DFT results

Within ωB97M-V/SMD//B3LYP-D4 with no outer waters and a literature proton hydration energy, the aqueous half-reaction [Cu(C2H3N3)(H2O)5]²⁺ + e⁻ ⇌ [Cu(C2H3N3)(H2O)2]⁺ + 3 H2O (ligand, in any protonation state: 1,2,4-triazole) (remark: this method missed its lab check; the method's mean absolute error on like measurements is 0.49 V) is found to have a standard redox potential (vs. SHE) of 0.84 V.
Migration of the Bi(Si)–v(Si) pair in Si-I (path: the lowest for long-range travel, charge -1) was studied in HSE06 (remark: a change of spin could lower the barrier; the same calculation in r2SCAN missed its lab check), where its ΔV_m (> 0 if the migration barrier rises under compression) equals -10.1 Å³, its strain derivative of the migration barrier for biaxial strain in the (001) plane (tensile positive), minimum over orientations equals 52 meV/%, its highest slope of migration energy vs. tensile biaxial strain in the (001) plane among hop orientations equals 96 meV/%, its lower limit over orientations of the slope of hopping barrier versus tensile strain, uniaxial loading along [110] equals -41 meV/% and its highest change in migration barrier per unit tensile strain over all orientations, uniaxial stress along [110] equals 90 meV/%.